First-principles data

Task: estimate the TASK result for interstitial H near the a-SiO$_2$/a-InGaZnO$_4$ interface (model 2) (z = 0.4 Å into a-SiO$_2$ (z = 0 at interface 2), nearest bonded atoms 1 O at q = +1 and 1 Zn at q = -1) (remark: one site in one model; a metastable level in HSE06; the H stays a proton, with its electrons on the stack's own atoms; its depth differs with its charge; the same calculation in HSE06 missed its lab check).
Answer: Fermi level above the amorphous InGaZnO$_4$ VBM at which charge states 0 and -1 have equal formation energy 1.17 eV